Calculated properties

r²SCAN+rVV10 gives BiSeCl in Pnma a computed least direct gap slope with log volume of -0.31 eV and a hydrostatic bulk modulus of 23.7 GPa.
r2SCAN predicts that Au3In in Pmmn has an interband ε2 (0.5 eV) of 33, an interband ε2 (0.75 eV) of 23, an interband ε2 (1 eV) of 17, an interband ε2 (1.25 eV) of 8.3, an interband ε2 (1.5 eV) of 6.2 and an interband ε2 (2 eV) of 10.
r2SCAN gives NbVMo14 in Cmmm a width of hyperbolic range of 0.00 eV and a mean interband ε2 from 800 to 2500 nm of 27.
r²SCAN with spin–orbit coupling gives TaTe₂Br₆ in No. 2 a valence spin splitting of 0.00 meV, a valence spin splitting coefficient α of 0.00 eV Å, a conduction spin splitting of 0.00 meV and a conduction spin splitting coefficient α of 0.00 eV Å.
r2SCAN gives Ca2MgIr3 in P63/mmc a states at the Fermi level per eV per atom of its element (Ca 3d) of 0.18 and a states at the Fermi level per eV per atom of its element (Ir 5d) of 1.48.
r2SCAN gives Rh₂ZrSb in No. 194 a unscreened plasma energy of free electrons of 4.12 eV, a least unscreened plasma energy over polarisations of 2.25 eV, a lowest plasmon of 13.80 eV, a sunlight absorbed by an opaque piece of 49 %, a daylight through a 10 nm film of 32 % and a width of hyperbolic range of 0.13 eV.
r²SCAN+rVV10 gives LaAgSb in P63/mmc a states at Fermi level with spin-orbit coupling of 0.08 per eV per atom.
r2SCAN gives Sr2Pd4Si3 in Cmce a mean Bader basin volume (Sr) of 17.0 Å³, a mean Bader basin volume (Pd) of 20.2 Å³ and a mean Bader basin volume (Si) of 16.7 Å³.
r2SCAN gives Ni₄BP in No. 15 an absorption of a small sphere in water (400 to 700 nm) of 18 μm²/μm³ and an absorption of a small sphere in water (700 to 1350 nm) of 6.0 μm²/μm³.
r2SCAN gives MgRu₂Si in No. 63 a reflectance (450 nm) of 54 %, a reflectance (550 nm) of 58 %, a reflectance (633 nm) of 60 % and a reflectance (650 nm) of 60 %.
r2SCAN predicts that Cr3S4-type tricobalt tetraselenide has an interband ε2 (0.5 eV) of 27, an interband ε2 (0.75 eV) of 31, an interband ε2 (1 eV) of 27, an interband ε2 (1.25 eV) of 23, an interband ε2 (1.5 eV) of 23 and an interband ε2 (2 eV) of 18.
r²SCAN+U+rVV10 gives Rb₂KCu₂Cl₇ in No. 139 a field gradient Vzz (Rb) of -0.39 ×10²¹ V/m², a field gradient's asymmetry (Rb) of 0.00, a quadrupole coupling size (Rb) of 1.27 MHz, a highest NQR line (Rb) of 0.636 MHz, a field gradient Vzz (K) of -0.03 ×10²¹ V/m² and a field gradient Vzz (Cu) of 9.46 ×10²¹ V/m².
r2SCAN predicts that La₂Ni₃AgSb₄ in No. 115 has an interband ε2 (0.5 eV) of 58, an interband ε2 (0.75 eV) of 41, an interband ε2 (1 eV) of 21, an interband ε2 (1.25 eV) of 17, an interband ε2 (1.5 eV) of 20 and an interband ε2 (2 eV) of 18.
r²SCAN+rVV10 gives C₆H₁₂PN₃ in No. 160 a field gradient Vzz (P) of -10.4 ×10²¹ V/m², a field gradient's asymmetry (P) of 0.00, a field gradient Vzz (N) of -10.3 ×10²¹ V/m², a field gradient's asymmetry (N) of 0.08, a quadrupole coupling size (N) of 5.09 MHz and a highest NQR line (N) of 3.92 MHz.
r²SCAN+U gives V₆(P₃O₁₀)(P₂O₇)₂ in No. 11 a nearest neighbours (P–O) of 1.49 Å and a nearest neighbours (V–O) of 2.02 Å.
r²SCAN+rVV10 predicts that Ba₂OSe in No. 31 has a mean Bader basin volume (Ba) of 27.2 Å³, a mean Bader basin volume (O) of 19.8 Å³ and a mean Bader basin volume (Se) of 40.0 Å³.
r2SCAN predicts that HfZrZnAl in No. 119 has a volume of 18.5 Å³ per atom.
r²SCAN+rVV10 gives C₁₄H₈S₂ in No. 14 a formation energy of 0.05 eV per atom.
r²SCAN+rVV10 gives ordered AgI₀.₇₅Br₀.₂₅ in No. 121 an electron density of states mass of 0.21 m_e, an effective density of conduction states at 300 K of 2.4e+18 per cm³, a distance to the next conduction band of 2.26 eV, a hole mass of 0.92 m_e, a hole density of states mass of 2.3 m_e and an effective density of valence states at 300 K of 8.7e+19 per cm³.
r²SCAN+rVV10 gives Sr₂SnBi₄ in No. 115 a field gradient Vzz (Sr) of -2.15 ×10²¹ V/m², a field gradient's asymmetry (Sr) of 0.18, a quadrupole coupling size (Sr) of 15.9 MHz, a highest NQR line (Sr) of 2.64 MHz, a field gradient Vzz (Sn) of -1.54 ×10²¹ V/m² and a field gradient's asymmetry (Sn) of 0.00.
r²SCAN+rVV10 predicts that La₄CoN in No. 12 has a mean Bader charge (La) of 0.84 e, a mean Bader charge (Co) of -1.58 e and a mean Bader charge (N) of -1.78 e.
r2SCAN predicts that Sr₂Mo₂N₅ in No. 25 has an interband ε2 (0.5 eV) of 3.3, an interband ε2 (0.75 eV) of 1.8, an interband ε2 (1 eV) of 2.5, an interband ε2 (1.25 eV) of 4.7, an interband ε2 (1.5 eV) of 2.3 and an interband ε2 (2 eV) of 3.0.
r²SCAN+rVV10 gives CsInNpSe3 in P21/m a states at the Fermi level per eV per atom of its element (In 5s) of 0.12, a states at the Fermi level per eV per atom of its element (In 5p) of 0.087, a states at the Fermi level per eV per atom of its element (Np 6d) of 0.077, a states at the Fermi level per eV per atom of its element (Np 5f) of 0.81 and a states at the Fermi level per eV per atom of its element (Se 4p) of 0.19.
r2SCAN gives Ni2Cu3Ga in Cmcm a mean Bader basin volume (Ni) of 11.6 Å³, a mean Bader basin volume (Cu) of 11.2 Å³ and a mean Bader basin volume (Ga) of 11.8 Å³.